Computed values

At the DFT (LDA) level, orthorhombic AgAu3Cu2Ga4 in Amm2, #38 (remark: doubtful: it includes the strain energy of another functional's geometry) shows a ΔE_mix vs. I4mm Ag2CuGa2 and I4mm Au2CuGa2 of -12.83 meV per atom.
At the DFT-r2SCAN level, orthorhombic Ag3AuCu2Ga4 in Amm2, #38 (remark: doubtful: the cell and its end members may not have kept one structure) shows a ΔE_mix vs. I4mm Ag2CuGa2 and I4mm Au2CuGa2 of -6.618 meV per atom.